At the DD-PBE0 on HSE06 geometries level, a Ga–S defect pair (Ga_{Ge}–S_{Ge}) in germanium (at the measured lattice, charge 0, spin 1/2, about C3v symmetry, nucleus: Ge with 4 Ge at 2.45 to 2.46 Å, 9.78 Å from the atom with the most spin, mean of 3 alike) (remark: the cell is far too small for this state; sensitive to the k-mesh) shows a Voronoi spin population of the atom of 0.004 electrons. According to DFT (r2SCAN), Cr on Ti's site in anatase TiO2 (I41/amd) (net spin 1 μB at charge +3 and 2 μB at charge +2) (remark: the same atoms are lower as another defect; the spin is unsure; a lower electronic state was found; such values missed their lab check) has a relaxation energy in charge state +3, from the equilibrium geometry of charge state +2 of 0.77 eV, a HR factor, q = +3, starting at the q = +2 geometry of 19, a ħω_eff, charge state q = +3, along the +3/+2 configuration coordinate of 32 meV, a relaxation energy in charge state +2, from the equilibrium geometry of charge state +3 of 0.94 eV, a HR factor, q = +2, starting at the q = +3 geometry of 23 and a ħω_eff, charge state q = +2, along the +3/+2 configuration coordinate of 34 meV. According to DFT (r2SCAN), an O atom (bonded to 2 In and 2 Zn; 3.61 Å from the defect) at interstitial H (charge +1; as a hydroxyl; nearest metals In at 2.6 Å, Zn at 2.6 Å, In at 2.6 Å, In at 2.7 Å and In at 3.2 Å) in amorphous indium zinc oxide with an atomic In:Zn ratio of 1:1 (remark: such values missed their lab check; a learned potential made the glass) has a ¹⁷O quadrupole coupling C_Q (eQV_zz/h) of 2.85 MHz and a η_Q of 0.86. According to r2SCAN+rVV10, Si on Sn's site in free-standing monolayer SnS (puckered) (remark: the same atoms are lower as another defect; such values missed their lab check) has a (+/2+) charge transition level above the VBM of -0.20 eV, a (+/2+) charge transition level below the CBM of 2.07 eV, a defect level ε(+2/+1) with respect to the vacuum level of -5.15 eV, a (0/+) charge transition level above the VBM of 0.41 eV, a (0/+) charge transition level below the CBM of 1.46 eV and a defect level ε(+1/0) with respect to the vacuum level of -4.55 eV. According to r2SCAN with half a core hole, an O atom (neighbours Zn at 1.91 Å (which has 4 O), Zn at 1.97 Å (3 O), In at 2.04 Å (4 O); 2.39 Å from the defect) at an O vacancy (charge 0; the missing O was bonded to 2 In and 2 Zn; nearest metals Zn at 1.6 Å, Zn at 1.8 Å, In at 1.8 Å, In at 2.5 Å and Zn at 3.7 Å) in a-In–Ga–Zn–O with cation ratio In:Ga:Zn = 3:1:1 (1 eV broadening, energies calibrated against the measured ZnO peak) (remark: such values missed their lab check; a learned potential made the glass) has a leading-edge position of the O K-edge XAS at σ_abs = 0.25 Mb of 530.41 eV, a centroid energy of the O K-edge absorption spectrum between 528 and 548 eV of 538.43 eV, a 1st peak energy in O K-XANES (of 4 peaks) of 531.7 eV, an energy of the 2nd of 4 peaks in the O K-edge XANES of 534.1 eV, a position of the 3rd of 4 oxygen K-edge X-ray absorption peaks of 536.8 eV and a X-ray absorption peak energy E_p (O K edge, 4th of 4 peaks) of 540.4 eV. At the hybrid DFT (HSE06) level, a N–Si defect pair (N_{O}–Si_{La}) in hexagonal lanthanum sesquioxide (charge +1, spin 1/2, on the O site with 6 La at a mean 2.73 Å, about Cs symmetry, nucleus: La with 6 O at 2.37 to 2.68 Å and 1 N at 2.69 Å, 2.69 Å from the atom with the most spin, mean of 2 alike) (remark: this charge is never the stable one) shows a Voronoi spin population of the atom of -0.002 electrons and a d contribution to the site's PAW-sphere spin magnetisation of -0.002 electrons. According to rev-vdW-DF2//r2SCAN+rVV10, the reaction Br(g) → Br(surface) on Br-covered (3.8 per nm²) rearranged C54-TiSi2(001), starting from the bare surface (1.57 nm² supercell) (remark: not checked against measurements; a rebuilt layer, which a real surface needn't reach) has a cumulative average reaction energy up to this coverage, starting from zero of -3.60 eV. According to RPBE//r2SCAN+rVV10, a neutral Te atom on As's site in clean GaAs(001)-c(4×4)β surface (1.28 nm² supercell) (remark: r2SCAN+rVV10 missed its lab check; may include the trapping of the dopant's carrier) has a segregation energy from layer 8 to the surface layer, negative if favorable of -0.51 eV, a segregation energy from the eighth atomic layer to the second atomic layer (a fourfold site next to two anions) (negative if favourable) of -0.31 eV, a segregation energy from the eighth atomic layer to the second atomic layer (a threefold site next to one anion) (negative if favourable) of -0.89 eV, a 8th-to-4th-layer segregation energy (negative if favourable) of -0.37 eV and a segregation energy from layer 8 to layer 6, negative if favorable of -0.12 eV. According to r2SCAN with a full core hole, an O atom (neighbours Ga at 1.81 Å (which has 4 O), Zn at 1.92 Å (4 O), Zn at 1.97 Å (4 O); 2.63 Å from the defect) at an O vacancy (charge +2; the missing O was bonded to 2 Ga and 2 Zn; nearest metals Ga at 2.0 Å, Zn at 2.4 Å, Ga at 2.8 Å, Zn at 2.9 Å and Zn at 3.3 Å) in a-In–Ga–Zn–O with cation ratio In:Ga:Zn = 1:4:1 (1 eV broadening, energies calibrated against the measured ZnO peak) (remark: such values missed their lab check; a learned potential made the glass) has a X-ray absorption peak energy E_p (O K edge, 5th of 6 peaks) of 542.5 eV and a X-ray absorption peak energy E_p (O K edge, 6th of 6 peaks) of 545.7 eV. At the HSE06 + transition-state theory with r2SCAN prefactors level, interstitial H in amorphous In-Ga-Zn oxide (In:Ga:Zn = 2:1:3) (162-atom sample no. 1) (remark: a learned potential made the glass; the activation energy is too high, to judge by measurements) shows a lg(D_0 / cm² s⁻¹), charge state +1, Arrhenius fit over 100–400 °C of -1.4. At the r2SCAN+rVV10 level, the band of the antisymmetric Al-O stretch of O bonded to three Al (one mode per cell) at the reacting site after the step O-SiMe3* + AlMe3 → O-AlMe2* + SiMe4 (earlier: SiMe3(NMe2) binds at O-H and loses NMe2 as HNMe2) on hydroxylated (0001) surface of α-Al2O3 at a bridging OH coverage of 15.3 nm⁻² (1.4 nm² surface cell) (remark: such values missed their lab check in r2SCAN+rVV10; the product may have lower forms) shows a harmonic wavenumber of 787 1/cm and a harmonic band position after H → D exchange of 789 1/cm. According to hybrid DFT (HSE06), a Hf atom (bonded to 6 O at 2.01 to 2.60 Å; 2.4 Å from the defect's centre; 0.6 Å into the amorphous HfO2 from the interface) at an O vacancy (charge +2; at the interface) in a stack of amorphous HfO2/amorphous In2O3 heterostructure (remark: one small model of the interface; includes a wider rearrangement of the stack) has an IAO-derived net atomic charge q(Hf) in the ground state of 1.62 e. According to r2SCAN ΔSCF on r2SCAN+rVV10 geometries, a Cl atom (bonded to 2 In of the surface) of reacted TaCl5 (split into Cl4Ta (on In and O) and Cl (on In)) on bare bixbyite In2O3(111) (coverage 0.56 per nm²) (remark: its lab check passed, but had no case like this; other products may be lower) has an E_B(Cl 2p3/2) (adsorbate-free surface E_vac = 0, calibrated to one experimental line) of 203.39 eV. At the r2SCAN-D4//ωB97X-D3(BJ) level, the gas-phase abstraction reaction of Cl atoms with Ti(CH3)Cl3 to give Ti(CH2)Cl3 and HCl (remark: the same calculation in ωB97M-V missed its lab check on activation energies; the saddle lies below the separated products) shows a ΔH‡(298 K) relative to separated reactants on the doublet surface of -37.4 kJ mol⁻¹. At the LAK on r2SCAN geometries level, a Ga atom (bonded to 4 O; 3.54 Å from the defect) at an O vacancy holding two H (charge +2; as one H on metal and a hydroxyl; the missing O was bonded to 4 In; nearest metals In at 2.1 Å, In at 2.3 Å, In at 2.3 Å, In at 2.6 Å and Ga at 3.5 Å) in amorphous In-Ga-Zn oxide (In:Ga:Zn = 3:1:2) (remark: such values missed their lab check; a learned potential made the glass) shows a C_Q(⁷¹Ga) of 24.1 MHz. At the hybrid DFT (HSE06) level, B on Si's site with added H near the interface of pseudomorphic Si0.75Ge0.25 on Si(001) (located in Si0.75Ge0.25, interface 1 at a distance of 0.7 Å) (remark: one site in one model; the passivant doesn't stay bonded at the defect) shows a net spin magnetic moment in charge state -2 of 0.00 μB.